Calculated properties

Compound, Space group, System, Method, Remark, Result
L12 Fe3Ga, Pm-3m, +1% uniaxial strain along [110], DFT (r2SCAN), -, density 8.145 g/cc; average nearest-neighbor distance ⟨d_NN⟩ 2.568 Å; d_min(Fe–first shell) 2.568 Å; maximum distance from Fe to its first-shell neighbors 2.600 Å; average Poisson strain -0.390 %
Sc₃PtMn₂, P4/mmm, -, MACE-MPA-0 (machine-learned potential), -, elastic tensor component C44 52.08 GPa; Hill-averaged Poisson ratio 0.270; polycrystalline longitudinal sound velocity 4.365 km/s; v_t (polycrystal) 2.449 km/s; Debye temperature from elastic constants 312.2 K
YMn₂Co₂, I4/mmm, (110) plane strained biaxially by +0.5%, DFT (PBEsol), doubtful, "near-Fermi-level density of states (DOS, window half-width ≈ 0.4 eV) 0.948 states/eV per atom; largest atomic spin magnetic moment 2.560 μB; strain energy per atom 0.460 meV atom⁻¹; mean in-plane normal stress in the tension-positive convention 1.160 GPa"
ZnLuAlSe₄, I4̄, -, AM05, -, ΔE_f -0.99 eV per atom